First-principles data

CuV16Si7O56 (space group R-3); r²SCAN; energy of formation: -2.47 eV per atom
monoclinic Zr₆C₅ (space group C2/m, no. 12); r²SCAN; energy of formation: -0.92 eV per atom
orthorhombic Ag₂PbGeS₄ (space group Ama2, no. 40); HSE; energy of formation: -0.38 eV per atom [observed: Ag2PbGeS4 (phase not stated): formation enthalpy = -303.6 kJ/mol, or -0.3933 eV/atom (298 K, saturated solid solution based on the compound, extrapolated from 240-290 C, EMF)]
tetragonal Zn₂SeS (space group P4̄m2, no. 115); r²SCAN; energy of formation: -0.91 eV per atom
orthorhombic BiRu₂O₇ (space group I2₁2₁2₁, no. 24); r²SCAN; energy of formation: -0.98 eV per atom
cubic Be₃P₂ (space group Ia3̄, no. 206), spin polarisation off; r²SCAN; energy of formation: -0.30 eV per atom
orthorhombic Ho₂IrGe (space group Amm2, no. 38); r²SCAN; energy of formation: -0.98 eV per atom
trigonal Nb₂CH₂ (space group P3̄m1, no. 164); GGA-PBEsol; energy of formation: -0.52 eV per atom
rhombohedral AlAsO₃ (space group R3̄, no. 148); optB86b-vdW; energy of formation: -2.26 eV per atom
hexagonal Zr₆AuBi₂ (space group P6̄2m, no. 189); r²SCAN; energy of formation: -0.46 eV per atom
monoclinic Ba₄GaO (space group P2₁/m, no. 11); r²SCAN; energy of formation: -1.06 eV per atom
orthorhombic Sr₂Mn₂O₅ (space group Pbam, no. 55); r²SCAN+U+rVV10; energy of formation: -2.63 eV per atom